Calculated properties

Compound & Space group & Case & Method & Remark & Energy relative to the FM-initialized state [meV per Mn atom] \\
\hline
Zr2MnS4 & Fd-3m, #227 & spin-unpolarized & r2SCAN & doubtful: it includes the strain energy of another functional's geometry & 2484 \\
MnAg3Se4 & I-42m, #121 & AFM, alternating (110) planes & r2SCAN & doubtful: it includes the strain energy of another functional's geometry & 127.2 \\
BaLa2MnS5 & I4/mcm & spins alternating (101) planes & HSE06 & doubtful: it includes the strain energy of another functional's geometry & -14.08 \\
Mg2MnWO6 & P21/c & spins alternating (001) planes & HSE06 & doubtful: it includes the strain energy of another functional's geometry & -3.71 \\
KMnBiCl6 & P312, #149 & AFM, alternating (10-11) planes & BEEF-vdW & doubtful: it includes the strain energy of another functional's geometry & -1.75 \\
Y2ZnMnO6 & C2/m, #12 & spin-unpolarized & r2SCAN & - & 2632 \\
Mn2Pd4InSn & R-3m, #166 & spin-unpolarized & r2SCAN & doubtful: it includes the strain energy of another functional's geometry & 3095 \\
BaMn2Ge2 & I4/mmm, #139 & AFM, alternating (110) planes & rVV10 & doubtful: it includes the strain energy of another functional's geometry & 198.2 \\
YMn2C2 & I4/mmm & no spin & RPA@PBEsol & doubtful: it includes the strain energy of another functional's geometry & -6.56 \\
thortveitite-type Mn2As2O7 & - & AFM, alternating (001) planes & optPBE-vdW & doubtful: it includes the strain energy of another functional's geometry & -15.10 \\
Mn2Ga3 & P-3m1 & spins alternating (11-20) planes & r2SCAN & doubtful: it includes the strain energy of another functional's geometry & 116.7 \\
MnGeSe4 & P2/m, #10 & AFM, alternating (001) planes & LDA & doubtful: it includes the strain energy of another functional's geometry & 8.92 \\
ZrNbMn2 & I41/amd & no spin & BEEF-vdW & doubtful: it includes the strain energy of another functional's geometry & 3.63 \\
Mn2PdAl3 & P4/mmm, #123 & AFM, alternating (110) planes & r2SCAN & doubtful: it includes the strain energy of another functional's geometry & 98.84 \\
ordered Hf0.8Zr0.2Mn & P4/mmm, #123 & AFM, alternating (100) planes & PBEsol & doubtful: the reference from which the result counts may be unsound & 3.78 \\
Mg2MnCl6 & C2/m, #12 & AFM, alternating (110) planes & rMS-RPBEl & doubtful: it includes the strain energy of another functional's geometry & -1.69 \\
Pt2PdMn3 & P3m1, #156 & AFM, alternating (11-20) planes & r2SCAN & doubtful: it includes the strain energy of another functional's geometry & -251.8 \\
Mn2Au10AlIn & I4/mmm & spins alternating (101) planes & LDA & doubtful: it includes the strain energy of another functional's geometry & 30.61 \\
MnF3 & Pm-3m & spins alternating (110) planes & r2SCAN & doubtful: it includes the strain energy of another functional's geometry & 327.3 \\
HgMn3Se3Te & P3m1, #156 & AFM, alternating (11-20) planes & LDA & doubtful: it includes the strain energy of another functional's geometry & -173.6 \\
Mn3Si & Pm-3n, #223 & spin-unpolarized & MS-B86bl & doubtful: it includes the strain energy of another functional's geometry & 18.68 \\
Hf3Zr2MnGaSb2 & Amm2, #38 & spin-unpolarized & TPSS & doubtful: it includes the strain energy of another functional's geometry & 1105 \\
ZnMn2SnO6 & R3, #146 & AFM, alternating (0001) planes & PBEsol+U & doubtful: it includes the strain energy of another functional's geometry & 84.44 \\
NbMn2Ga & Fm-3m, #225 & spin-unpolarized & RPA@PBEsol & doubtful: it includes the strain energy of another functional's geometry & 115.0 \\